Simulation summary

At the PBE+D3(BJ) level, ordered GaTe₀.₅Se₀.₅ in P3m1 (P3m1-ordered, unlike-pair fraction 0%) shows a length of lattice vector a of 3.937 Å, a lattice parameter c of 16.16 Å, a crystallographic density D_x of 5.299 g cm⁻³ and an average nearest-neighbor distance of 2.517 Å.

According to rev-vdW-DF2, TiReTe₄ in P6̄m2 (under 1.5 GPa pressure) has a length of lattice vector a of 3.650 Å, a lattice parameter c of 13.18 Å, a crystallographic density D_x of 8.127 g cm⁻³, an average nearest-neighbor distance of 2.733 Å and an average nearest-neighbor distance at the 3-coordinate Te site of 2.733 Å.

According to PBE+U, Cr2Ni3O8 in Cmce has a length of lattice vector a of 5.982 Å, a lattice parameter b of 11.47 Å and a lattice parameter c of 8.269 Å.

At the DFT (PBE) level, TiSi in Cmmm shows a length of lattice vector a of 3.657 Å, a lattice parameter b of 4.181 Å, a lattice parameter c of 3.811 Å, a crystallographic density D_x of 4.329 g cm⁻³, an average nearest-neighbor distance of 2.641 Å and a d_min(Si–first shell) of 2.641 Å. In experiments on TiSi (FeB type, Pnma), the density is 4.34 g/cm³.